| crystal | case | functional | remark | result |
|---|---|---|---|---|
| monolayer MoS2, with one top S in 16 missing | reaction H2 → H* + H* (dissociative adsorption), 1.40 nm² cell | r²SCAN+rVV10 | a much lower form of the product may exist; a structure isn't fully relaxed | ZPE(product) − ZPE(separated reactants) 0.10 eV |
| Si(100)-(2×1), with one H on each dimer atom | etch step F2(g) → F (on a further Si and a further Si) + F (on the site's neighbour Si), with the surface's Si-Si parted (the first reaction of F2 near the Si-Si back bond of (*Si)2(*SiH)SiH; biaxially strained by -2%), 1.14 nm² cell | r²SCAN+rVV10 | - | ΔE_ZPE for forming the product from the separated reactants 0.04 eV |
| otherwise H-covered Ge(111) | reaction Cl* + H* → HCl(g) (recombinative desorption) at two neighbouring top atoms (Ge-Cl and Sn-H), 1.25 nm² cell | r²SCAN+rVV10 | - | zero-point vibrational contribution to the energy of reaction to the separated products -0.04 eV |
| a-Si3N4 slab carrying 4.3 F and 4.3 NH per nm² of surface | etch step (*N)2(*NH)SiF + HCl(g) → (*N)(*NH)SiClF + *NH (HCl breaking the Si-N back bond (to *N)), at the Si that starts bonded to F at 1.59, N at 1.69, N at 1.80 and N at 1.84 Å, whose 1.80 Å bond breaks, 1.16 nm² cell | r²SCAN+rVV10 | a ligand bridges two atoms, which the equation doesn't show; its edge-sharing tetrahedra may be unusually reactive; one patch of a glass that a learned potential made; one site of one small amorphous model; the surface is metastable, as it has a lower form | ΔE_ZPE for forming the product from the separated reactants 0.19 eV |
| HfF4(100) | ligand transfer F* + CH3COOH → CH3COO* + HF, which hands CH3COO to a top Hf atom (originally bonded to 6 F), 1.52 nm² cell | r²SCAN+rVV10 | the product has a lower form | zero-point energy correction to the reaction energy, from separated reactants to separated products -0.06 eV |
| amorphous Si2N2O with 1.7 NH2, 3.4 OH and 3.4 NH per nm² | etch step (*N)(*O)2Si(NH2) + HF(g) + HF(g) → (*N)(*O)2SiF + HF(g) + NH3(g) (HF replacing NH2, with a second HF as the proton's relay), at the Si that starts bonded to O at 1.63, O at 1.64, N at 1.71 and N at 1.72 Å, whose 1.71 Å bond breaks, 1.18 nm² cell | r²SCAN+rVV10 | its edge-sharing tetrahedra may be unusually reactive; one patch of a glass that a learned potential made; one site of one small amorphous model; the surface is metastable, as it has a lower form | zero-point energy correction to the reaction energy from separated reactants to separated products 0.05 eV |
| amorphous phase of Zn2SiO4 | reaction Si-O + HCl → Si-Cl + H-O of one molecule with one Si-O bond, at one 1.61 Å bond picked as typical, with the attacked Si bonded to 4 O, and the leaving O to 1 Si and 2 Zn at angles of 108° and 143° to the bond | r²SCAN+rVV10 | a learned potential made the glass; other bonds change too; the molecule falls apart with no barrier; the attacked bond doesn't fully break; includes a lasting rearrangement of the glass | zero-point energy correction to the reaction energy (relative to the free gas and the empty glass) 0.15 eV |
| amorphous Al2SiO5 | reaction Al-O + HCl → Al-Cl + H-O of one molecule with one Al-O bond, at one 1.91 Å bond picked as typical, with the attacked Al bonded to 6 O, and the leaving O to 3 Al at angles of 95° and 164° to the bond | r²SCAN+rVV10 | a learned potential made the glass; other bonds change too; the molecule falls apart with no barrier | zero-point energy correction to the reaction energy (relative to the free gas and the empty glass) 0.19 eV |
| bare (0001) surface of hexagonal La2O3 | etch step *LaF + HF(g) → *LaF-F + H (on 1 O) (HF splitting its H-F bond; once the site has reacted with 1 HF), 1.20 nm² cell | r²SCAN+rVV10 | - | ΔE_ZPE for forming the product from the separated reactants 0.10 eV |
| amorphous phase of CaMgSi2O6 | reaction Mg-O + HF → Mg-F + H-O of one molecule with one Mg-O bond, at one 1.92 Å bond picked for a low transition state, with the attacked Mg bonded to 5 O, and the leaving O to 1 Si, 1 Mg and 1 Ca at angles of 119° and 131° to the bond | r²SCAN+rVV10 | a learned potential made the glass; other bonds change too; the molecule falls apart with no barrier; the attacked bond doesn't fully break | zero-point energy correction to the reaction energy (relative to the free gas and the empty glass) 0.10 eV |
| amorphous phase of HfO2 | reaction Hf-O + H2S → Hf-SH + H-O of one molecule with one Hf-O bond, at one 2.48 Å bond picked as typical, with the attacked Hf bonded to 7 O, and the leaving O to 3 Hf at angles of 96° and 138° to the bond | r²SCAN+rVV10 | a learned potential made the glass; other bonds change too; the molecule falls apart with no barrier; the attacked bond doesn't fully break; includes a lasting rearrangement of the glass | zero-point energy correction to the reaction energy (relative to the free gas and the empty glass) 0.21 eV |
| hydrogenated amorphous silicon, with 10% H (modelled as H12Si108) | reaction Si-Si + CH3OH → Si-OCH3 + H-Si of one molecule with one Si-Si bond, at one 2.45 Å bond picked for a low transition state, with the attacked Si bonded to 1 H and 3 Si, and the leaving Si to 4 Si at angles of 109°, 119° and 122° to the bond | r²SCAN+rVV10 | a learned potential made the glass; some cells of the glass have a lower form; includes a settling of the glass itself | zero-point energy correction to the reaction energy (relative to the free gas and the empty glass) -0.03 eV |